Calculated properties

1. hexagonal lanthanum sesquioxide, Ag_{La} defect: DD-RSH-CAM Ag displacement from the ideal lattice site, charge state -4 0.76 Å